SiO2 on polar 4H-SiC surfaces, C atom (bonded to 1 H at 1.08 Å and 3 Si at 1.86 to 1.87 Å; bonded to the added H; 3.9 Å into the 4H-SiC from the interface at the Si face (0001) of 4H-SiC) at a Si vacancy with added 4 H (charge 0; 3.2 Å into the 4H-SiC from the interface at the Si face (0001) of 4H-SiC) in a stack by HSE06 hybrid DFT (remark: one small model of the interface) -> ground-state intrinsic atomic orbital (IAO) charge on the carbon atom -0.99 e